Computed values

amorphous InGaZnO4 (cooled at 270 K/ps), In atom (with a share of the trapped electrons; neighbours O at 2.16, 2.18, 2.18 and 2.25 Å; nearest metal In at 2.89 Å; 2.48 Å from the defect) at an O vacancy holding one H (charge -1; as H on metal; the missing O was bonded to 1 In and 2 Ga; nearest metals Ga at 1.7 Å, Ga at 1.8 Å, In at 2.5 Å, Ga at 3.4 Å and Zn at 3.4 Å) by r2SCAN (remark: such values missed their lab check, which had only other elements; a learned potential made the glass; metals trap two of the electrons, and in HSE06 such forms are almost never as stable as charge +1; includes a lasting rearrangement of the glass) -> ¹¹⁵In nuclear quadrupole coupling constant (C_Q) -157 MHz, electric field gradient asymmetry parameter 0.73